Computed values

Task: estimate the a search for hops corrected in HSE06 (with a learned potential, which alone relaxed some or all structures) result for monoclinic HfO2 in P21/c (ion: Cu, by: interstitial, directions: 1).
Answer: HSE06 diffusion barrier for interstitial copper along the most favourable path 1.86 eV

Q: What does a search for hops corrected in HSE06 (with a learned potential, which alone relaxed some or all structures) give for TiAl3NiY3O12 in Ia-3 (ion: Cu, by: interstitial, directions: 1)?
A: The HSE06 diffusion barrier for interstitial copper along the most favourable path is 0.95 eV.

Task: estimate the HSE06 (on a learned potential's structures, which DFT didn't relax again where its forces were small, with any size correction from that potential's own relaxations, and in HSE06's lattice) result for Zn4B6O13 in I-43m (ion: Cu, by: interstitial, directions: 1).
Answer: HSE06 diffusion barrier for interstitial copper along the most favourable path 1.70 eV

Task: estimate the a search for hops corrected in HSE06 (with a learned potential, which alone relaxed some or all structures) result for the strontium lanthanum oxide SrLa2O4 in Pnma (ion: Cu, by: interstitial, directions: 1) (remark: here with no correction for the supercell's size).
Answer: HSE06 diffusion barrier for interstitial copper along the most favourable path 0.96 eV

Q: What does a search for hops corrected in HSE06 (with a learned potential, which alone relaxed some or all structures) give for ZnGa2GeN4 in I-4 (ion: Cu, by: interstitial, directions: 1)?
A: The HSE06 diffusion barrier for interstitial copper along the most favourable path is 1.19 eV.

Q: What does a search for hops corrected in HSE06 (with a learned potential, which alone relaxed some or all structures) give for the calcium cadmium oxide Ca13Cd4O17 in P4/mmm (ion: Cu, by: interstitial, directions: 1) (remark: here with no correction for the supercell's size)?
A: The HSE06 diffusion barrier for interstitial copper along the most favourable path is 3.09 eV.

Q: What does HSE06 (on a learned potential's structures, which DFT didn't relax again where its forces were small, with any size correction from that potential's own relaxations, and in HSE06's lattice) give for spessartine (Al2Mn3Si3O12) (ion: Cu, by: interstitial, directions: 1)?
A: The HSE06 diffusion barrier for interstitial copper along the most favourable path is 1.04 eV.

Q: What does HSE06 (on a learned potential's structures, which DFT didn't relax again where its forces were small, with any size correction from that potential's own relaxations, and in HSE06's lattice) give for the gallium chromium oxide GaCr3O6 in I41/amd (ion: Cu, by: interstitial, directions: 1)?
A: The HSE06 diffusion barrier for interstitial copper along the most favourable path is 5.17 eV.

Task: estimate the a search for hops corrected in HSE06 (with a learned potential, which alone relaxed some or all structures) result for the nickel cobalt manganese oxide Ni8Co3Mn3O16 in C2/m (ion: Cu, by: interstitial, directions: 1).
Answer: HSE06 diffusion barrier for interstitial copper along the most favourable path 4.63 eV

Q: What does HSE06 (on a learned potential's structures, which DFT didn't relax again where its forces were small, with any size correction from that potential's own relaxations, and in HSE06's lattice) give for the gallium chromium vanadium oxide GaCr2VO6 in C2/c (ion: Cu, by: interstitial, directions: 1)?
A: The HSE06 diffusion barrier for interstitial copper along the most favourable path is 2.07 eV.

Q: What does a search for hops corrected in HSE06 (with a learned potential, which alone relaxed some or all structures) give for zinc pyrovanadate in P21/c (ion: Cu, by: interstitial, directions: 1)?
A: The HSE06 diffusion barrier for interstitial copper along the most favourable path is 0.82 eV.

Task: estimate the HSE06 (on a learned potential's structures, which DFT didn't relax again where its forces were small, with any size correction from that potential's own relaxations, and in HSE06's lattice) result for c-hafnium(IV) nitride.
Answer: HSE06 diffusion barrier for interstitial copper along the most favourable path 1.98 eV

Task: estimate the a search for hops corrected in HSE06 (with a learned potential, which alone relaxed some or all structures) result for In2Mg3Si3O12 in Pnma (ion: Cu, by: interstitial, directions: 1).
Answer: HSE06 diffusion barrier for interstitial copper along the most favourable path 2.59 eV

Q: What does HSE06 (on a learned potential's structures, which DFT didn't relax again where its forces were small, with any size correction from that potential's own relaxations, and in HSE06's lattice) give for Y20Zr9N32 in R32 (ion: Cu, by: interstitial, directions: 1)?
A: The HSE06 diffusion barrier for interstitial copper along the most favourable path is 5.84 eV.

Q: What does HSE06 (on a learned potential's structures, which DFT didn't relax again where its forces were small, with any size correction from that potential's own relaxations, and in HSE06's lattice) give for the nickel vanadium oxide Ni6V2O9 in P-31c (ion: Cu, by: interstitial, directions: 1)?
A: The HSE06 diffusion barrier for interstitial copper along the most favourable path is 3.23 eV.

Task: estimate the HSE06 (on a learned potential's structures, which DFT didn't relax again where its forces were small, with any size correction from that potential's own relaxations, and in HSE06's lattice) result for the magnesium nickel scandium oxide Mg10Ni5Sc4O21 in C2/m (ion: Cu, by: interstitial, directions: 1).
Answer: HSE06 diffusion barrier for interstitial copper along the most favourable path 3.65 eV

Q: What does a search for hops corrected in HSE06 (with a learned potential, which alone relaxed some or all structures) give for the lutetium magnesium oxide Lu2Mg3O6 in Cmc21?
A: The HSE06 diffusion barrier for interstitial copper along the most favourable path is 1.90 eV.

Task: estimate the HSE06 (on a learned potential's structures, which DFT didn't relax again where its forces were small, with any size correction from that potential's own relaxations, and in HSE06's lattice) result for the calcium molybdenum oxide Ca2Mo3O8 in P63mc (ion: Cu, by: interstitial, directions: 1).
Answer: HSE06 diffusion barrier for interstitial copper along the most favourable path 1.05 eV

Task: estimate the HSE06 (on a learned potential's structures, which DFT didn't relax again where its forces were small, with any size correction from that potential's own relaxations, and in HSE06's lattice) result for Mn6SnO8 in Fm-3m (ion: Cu, by: interstitial, directions: 1).
Answer: HSE06 diffusion barrier for interstitial copper along the most favourable path 3.60 eV

Task: estimate the a search for hops corrected in HSE06 (with a learned potential, which alone relaxed some or all structures) result for the barium hafnium tantalum oxide Ba8Hf3Ta4O24 in Cmmm (ion: Cu, by: interstitial, directions: 1).
Answer: HSE06 diffusion barrier for interstitial copper along the most favourable path 3.82 eV

Task: estimate the a search for hops corrected in HSE06 (with a learned potential, which alone relaxed some or all structures) result for alpha-magnesium pyrovanadate (ion: Cu, by: interstitial, directions: 1).
Answer: HSE06 diffusion barrier for interstitial copper along the most favourable path 1.11 eV

Task: estimate the HSE06 (on a learned potential's structures, which DFT didn't relax again where its forces were small, with any size correction from that potential's own relaxations, and in HSE06's lattice) result for zinc metaborate in I-4 (ion: Cu, by: interstitial, directions: 1).
Answer: HSE06 diffusion barrier for interstitial copper along the most favourable path 1.60 eV

Task: estimate the a search for hops corrected in HSE06 (with a learned potential, which alone relaxed some or all structures) result for WSiO4 in Cmcm (ion: Cu, by: interstitial, directions: 1) (remark: here with no correction for the supercell's size).
Answer: HSE06 diffusion barrier for interstitial copper along the most favourable path 2.14 eV

Q: What does HSE06 (on a learned potential's structures, which DFT didn't relax again where its forces were small, with any size correction from that potential's own relaxations, and in HSE06's lattice) give for LaSiBO5 in P21/c (ion: Cu, by: interstitial, directions: 1)?
A: The HSE06 diffusion barrier for interstitial copper along the most favourable path is 2.74 eV.

Q: What does a search for hops corrected in HSE06 (with a learned potential, which alone relaxed some or all structures) give for cubic lutetium pyrogermanate (ion: Cu, by: interstitial, directions: 1)?
A: The HSE06 diffusion barrier for interstitial copper along the most favourable path is 2.04 eV.

Q: What does HSE06 (on a learned potential's structures, which DFT didn't relax again where its forces were small, with any size correction from that potential's own relaxations, and in HSE06's lattice) give for La3AlO6 in Cmc21?
A: The HSE06 diffusion barrier for interstitial copper along the most favourable path is 0.33 eV.

Q: What does HSE06 (on a learned potential's structures, which DFT didn't relax again where its forces were small, with any size correction from that potential's own relaxations, and in HSE06's lattice) give for TaHf2O5N in P21/c (ion: Cu, by: interstitial, directions: 1)?
A: The HSE06 diffusion barrier for interstitial copper along the most favourable path is 2.43 eV.

Task: estimate the HSE06 (on a learned potential's structures, which DFT didn't relax again where its forces were small, with any size correction from that potential's own relaxations, and in HSE06's lattice) result for Ca3Sc2Si3O12 in Ia-3d (ion: Cu, by: interstitial, directions: 1).
Answer: HSE06 diffusion barrier for interstitial copper along the most favourable path 0.44 eV

Task: estimate the a search for hops corrected in HSE06 (with a learned potential, which alone relaxed some or all structures) result for Rb2TiO3 in Cmcm (ion: Cu, by: interstitial, directions: 1) (remark: here with no correction for the supercell's size).
Answer: HSE06 diffusion barrier for interstitial copper along the most favourable path 0.6 eV

Q: What does HSE06 (on a learned potential's structures, which DFT didn't relax again where its forces were small, with any size correction from that potential's own relaxations, and in HSE06's lattice) give for the actinium bismuth aluminum oxide AcBiAl2O6 in R3 (ion: Cu, by: interstitial, directions: 1) (remark: here with no correction for the supercell's size)?
A: The HSE06 diffusion barrier for interstitial copper along the most favourable path is 2.70 eV.

Task: estimate the a search for hops corrected in HSE06 (with a learned potential, which alone relaxed some or all structures) result for the calcium beryllium oxide CaBe3O4 in Pmn21 (ion: Cu, by: interstitial, directions: 1) (remark: here with no correction for the supercell's size).
Answer: HSE06 diffusion barrier for interstitial copper along the most favourable path 1.34 eV

Task: estimate the a search for hops corrected in HSE06 (with a learned potential, which alone relaxed some or all structures) result for the beryllium gallium oxide BeGa2O4 in Cc (ion: Cu, by: interstitial, directions: 1).
Answer: HSE06 diffusion barrier for interstitial copper along the most favourable path 2.45 eV